tetragonal palladium sulfide
functional: DFT (r2SCAN)
a: 6.473 Å
cell parameter along the c axis: 6.634 Å
observed: a = 6.429, c = 6.608 Å (PdS type, tP16)